DFT results

Q: What does PBEsol give for AuCuAl<sub>2</sub>Se<sub>4</sub> (I-4)?
A: The bulk modulus is 71 GPa.

Q: What does PET-MAD-S 1.6 (machine-learned potential) give for MgAgZn<sub>2</sub> (I4/mmm)?
A: The bulk modulus is 74 GPa.

Task: estimate the PBEsol result for TiCo<sub>3</sub>Ga<sub>4</sub> (P4/mmm).
Answer: bulk modulus 175 GPa

Task: estimate the MACE-MPA-0 (machine-learned potential) result for In<sub>3</sub>B<sub>2</sub>P<sub>3</sub>As<sub>2</sub> (Imm2).
Answer: bulk modulus 72 GPa